First-principles data

PET-OMat-S (machine-learned potential) run on PtNi3GeSi3 (space group Pm) finished: frequency of the lowest Γ-point optical mode (negative values denote imaginary frequencies) = 95.65 cm⁻¹